Calculated properties

## a-HfO2 (6.7 OH/nm²), surface Hf atom (bonded to 6 O, and to N of the adsorbate; 3.3 Å below the adsorbate-free surface's top heavy atom) beside intact adsorbed N2O, adsorbate coverage of 0.84 per nm²
r2SCAN on r2SCAN+rVV10 geometries results
remark: one small patch, and a learned potential made the glass
atoms-in-molecules (AIM) charge on Hf in the ground state: 2.61 e
Q_Bader of Hf (final state, incl. core-hole charge): 2.75 e